Calculated properties

| crystal | space group | theory | remark | total magnetic moment per atom [Bohr magnetons per atom] | experiment |
|---|---|---|---|---|---|
| Mn$_{2}$AgZn$_{9}$ | P4/mmm | r2SCAN | - | 0.00 | - |
| TeSe$_{4}$ | Cc | r2SCAN+D4 | - | 0.00 | - |
| ZnCo$_{15}$(CO$_{3}$)$_{16}$ | R$\bar{3}$ | r2SCAN+U | - | 0.04 | - |
| Cu$_{8}$Mg$_{4}$Ge$_{4}$Te$_{15}$Cl | Cm | PBEsol | - | 0.00 | - |
| Rh2FeSn | Fm-3m | r2SCAN | - | 0.00 | Rh2FeSn (tetragonally distorted Heusler, I4/mmm): saturation moment per atom 0.925 μB (4.2 K) |
| Ra4ZrRu3O12 | R-3m | r2SCAN | - | 0.00 | - |
| zinc-blende ZnS | F$\bar{4}$3m | r2SCAN | - | 0.00 | - |
| Sc5Ir4Si10 | P4/mbm | r2SCAN | - | 0.00 | - |
| InSbO$_{3}$ | R$\bar{3}$ | r2SCAN+rVV10 | - | 0.00 | - |
| Ba$_{3}$Pd$_{4}$Bi$_{4}$ | Immm | r2SCAN+rVV10 | - | 0.00 | - |
| NaV3O7 | Pnma | r2SCAN | - | 0.00 | - |
| Ba$_{2}$PdO$_{3}$ | Immm | r2SCAN+rVV10 | - | 0.00 | - |
| Ca$_{2}$Al$_{2}$Te$_{2}$S$_{3}$ | P$\bar{3}$m1 | r2SCAN | - | 0.00 | - |
| Ba$_{4}$Ir$_{2}$O$_{9}$ | P321 | r2SCAN | the magnetic order is undecided | 0.00 | - |
| Nb$_{2}$Ni$_{5}$Te$_{6}$ | P$\bar{1}$ | r2SCAN+rVV10 | - | 0.00 | - |
| Mn$_{16}$PtCr$_{7}$O$_{32}$ | P$\bar{1}$ | HSE06 | the magnetic order is undecided | 0.07 | - |
| KMo(AsO4)2 | C2/m | r2SCAN+U | - | 0.00 | - |
| Pt3Sn2OsTe6 | P-3m1 | r2SCAN+rVV10 | - | 0.00 | - |
| Ca$_{3}$Pt$_{2}$Bi$_{3}$ | Cmcm | r2SCAN | - | 0.00 | - |
| Zr$_{4}$NbTe$_{4}$ | I4/m | r2SCAN | - | 0.00 | - |
| Li$_{5}$Fe$_{3}$Ti$_{2}$O$_{10}$ | P1 | r2SCAN+U | - | 0.00 | - |
| La4Se7S | P1 | r2SCAN+rVV10 | - | 0.00 | - |
| Ag8Zn15Ga8SnS32 | I-4 | r2SCANh | - | 0.00 | - |
| NbMo$_{2}$O$_{6}$ | P4$_{2}$/mnm | PBEsol | - | 0.00 | - |
| InNbO4 | P2/c | r2SCAN | - | 0.00 | - |
| Pt$_{6}$Cu$_{5}$As | C2/m | r2SCAN | - | 0.00 | - |
| HfCo$_{2}$Al$_{5}$ | I4/mmm | r2SCAN | the magnetic order is undecided | 0.05 | - |
| Ag$_{2}$Se | Pnma | r2SCAN | - | 0.00 | - |
| Y2Zn5Si | Cmcm | r2SCAN+rVV10 | - | 0.00 | - |
| ZnGeO$_{3}$ | C2/c | r2SCAN | - | 0.00 | - |
| CaCdW$_{2}$O$_{8}$ | I$\bar{4}$ | r2SCAN | - | 0.00 | - |
| LiMg$_{6}$InO$_{8}$ | Fm$\bar{3}$m | r2SCAN | - | 0.00 | - |